First-principles data

GFN1-xTB (tight binding) gives tetragonal ordered Zr₀.₂₅Ti₀.₇₅O₂ (space group P4̄m2, tetragonal) (pressurized to 12 GPa) a V/N of 10.0 A^3/atom. GFN1-xTB (tight binding) gives B1 PbTe (ε = +2.4% along [001], all other strain components zero) an E_strained − E_unstrained of 16.07 meV atom⁻¹ and a uniaxial stress (tension positive) of 6.819 GPa.